Calculated properties

Within DFT-r2SCAN, ZnMg2As2 (P3m1, #156) is found to have a strongest infrared line wavenumber of 151 cm^-1, an IR intensity of the most intense mode of 764 km/mol, an IR intensity summed over all modes of 2380 km/mol and a highest polar longitudinal optical phonon frequency of 317 cm^-1.
Within DFT-r2SCAN, OsNa5O6 (C2/m, #12) is found to have an rms vibrational amplitude of sodium along a single axis at T = 0 K of 0.064 Å, an rms vibrational amplitude of osmium along a single axis at T = 0 K of 0.028 Å and an rms vibrational amplitude of oxygen along a single axis at T = 0 K of 0.056 Å.
Sr3As2 (Pnma) was studied in r²SCAN+rVV10, where its calculated band-gap energy equals 1.20 eV.
Within r²SCAN+rVV10, ordered BaSe0.75S0.25 (R-3m, #166) (at a temperature of 300 K) is found to have a 3rd-order/2nd-order force ratio in percent for thermal displacements with classical statistics of 20, a % of heat-carrying phonon scattering from 4ph processes of 12 and a 100 × κC/(κP + κC) of 3.
Within r²SCAN + SOC, Sr4Bi2S (Cmce) (remark: The undoped crystal's own electrons and holes change the coefficient by 10 μV/K or more up to 10¹⁸ per cm³ at 900 K, and the second set's often at heavier doping and lower temperature too. Those values hang on the gap, and on giving electrons and holes the same relaxation time. r2SCAN usually makes a gap too narrow. HSE06 gives these bands a gap of 0.62 eV) is found to have an intrinsic carrier concentration at 600 K of 2e+16 per cm³ and an intrinsic carrier concentration at 900 K of 4.5e+17 per cm³.
Sn3GeS4 (Pm) was studied in r²SCAN+rVV10, where its mean phonon frequency ⟨ω⟩ for Sn atoms equals 95 cm^-1, its mean phonon frequency ⟨ω⟩ for Ge atoms equals 126 cm^-1 and its mean phonon frequency ⟨ω⟩ for S atoms equals 209 cm^-1.
Within DFT-r2SCAN, fischesserite (AuAg3Se2) is found to have a lattice dilation term of the bandgap temperature coefficient at 300 K of -0.08 meV/K, a zero-point lattice expansion (ZPLE) contribution to the band gap ZPR of -6 meV and a thermal expansion contribution to the band gap renormalization at 300 K (including zero-point expansion) of -28 meV.
FeSrP2O7 (P2_1/c, #14) (at a temperature of 600 K) was studied in r²SCAN+U, where its 3rd-order/2nd-order force ratio in percent for thermal displacements with classical statistics equals 19, its % of heat-carrying phonon scattering from 4ph processes equals 14 and its 100 × κC/(κP + κC) equals 39.